{"formula": "chalcopyrite AgGaS2", "case": "+2% strain applied along the [100] axis", "xc": "DFT-r2SCAN", "energy relative to the unstrained cell [meV/atom]": 1.041, "uniaxial stress, positive in tension [GPa]": 0.818}
{"formula": "ordered Al2Se2Te0.5S0.5", "sg": "Pmm2", "case": "(100) in-plane biaxial strain of +1.5%", "xc": "DFT-PBEsol", "energy relative to the unstrained cell [meV/atom]": 2.116, "mean in-plane stress, positive in tension [GPa]": 0.870}
{"formula": "ThZrTiO6", "sg": "Cm", "case": "-0.8% strain applied along the [100] axis", "xc": "MACE-MPA-0 (machine-learned potential)", "energy relative to the unstrained cell [meV/atom]": 0.414, "uniaxial stress, positive in tension [GPa]": -1.126}
{"formula": "TaWMo4CuIr", "sg": "Pmm2", "case": "(010) in-plane biaxial strain of +2%", "xc": "DFT-PBEsol", "energy relative to the unstrained cell [meV/atom]": 19.81, "mean in-plane stress, positive in tension [GPa]": 10.19}
{"formula": "Co4NiCu5", "sg": "Cm", "case": "(100) in-plane biaxial strain of +1.2%", "xc": "PET-OMat-S (machine-learned potential)", "energy relative to the unstrained cell [meV/atom]": 2.616, "mean in-plane stress, positive in tension [GPa]": 3.076}
{"formula": "body-centered cubic Nb", "case": "under +5.4% shear between [110] and [001]", "xc": "EAM (force field)", "energy relative to the unstrained cell [meV/atom]": 5.383, "shear stress [GPa]": 1.906}
{"formula": "In5N2As2Sb", "sg": "R3m", "case": "-2% strain applied along the [0001] axis", "xc": "SOGGA", "energy relative to the unstrained cell [meV/atom]": 3.129, "uniaxial stress, positive in tension [GPa]": -2.108}
{"formula": "CuCd2GaS4", "sg": "I-42m", "case": "-1% strain applied along the [001] axis", "xc": "MACE-MPA-0 (machine-learned potential)", "energy relative to the unstrained cell [meV/atom]": 0.301, "uniaxial stress, positive in tension [GPa]": -0.419}
{"formula": "BaSi2", "sg": "P4332", "case": "-1.5% biaxial strain in the (001) plane", "xc": "DFT-PBEsol", "energy relative to the unstrained cell [meV/atom]": 3.320, "mean in-plane stress, positive in tension [GPa]": -1.399}
{"formula": "C4H12Br4FeAs", "sg": "F-43m", "case": "under +3% shear between [001] and [110]", "xc": "MACE-MPA-0+D3(BJ) (machine-learned potential)", "energy relative to the unstrained cell [meV/atom]": 0.278, "shear stress [GPa]": 0.185}
{"formula": "CsIn3", "sg": "I-4m2", "case": "uniaxial ε_[001] = -1.5%, ε_⊥ = 0", "xc": "DFT-PBEsol", "energy relative to the unstrained cell [meV/atom]": 1.973, "uniaxial stress, positive in tension [GPa]": -0.935}
{"formula": "MnFe", "sg": "Cmmm", "case": "(010)-plane biaxial strain: +2.4%, cell clamped out of plane", "xc": "MEAM (force field)", "energy relative to the unstrained cell [meV/atom]": 12.75, "mean in-plane stress, positive in tension [GPa]": 6.606}
{"formula": "γ-TaNO", "case": "under +0.75% shear between [100] and [010]", "xc": "CHGNet 0.3.0 (machine-learned potential)", "energy relative to the unstrained cell [meV/atom]": 0.076, "shear stress [GPa]": 0.245}
{"formula": "ordered Ge0.875Si0.125", "sg": "Cm", "case": "+1.5% strain applied along the [100] axis", "xc": "rSCAN", "energy relative to the unstrained cell [meV/atom]": 2.321, "uniaxial stress, positive in tension [GPa]": 2.235}
{"formula": "MgPb3Sn2Se6", "sg": "P3m1", "case": "-1% uniaxial strain along [11-20]", "xc": "SevenNet-l3i5 (machine-learned potential)", "energy relative to the unstrained cell [meV/atom]": 0.375, "uniaxial stress, positive in tension [GPa]": -0.431}
{"formula": "ordered Hf0.75Zr0.25O2", "sg": "I-42m", "case": "(001) in-plane biaxial strain of -1%", "xc": "DFT-r2SCAN", "energy relative to the unstrained cell [meV/atom]": 4.255, "mean in-plane stress, positive in tension [GPa]": -6.209}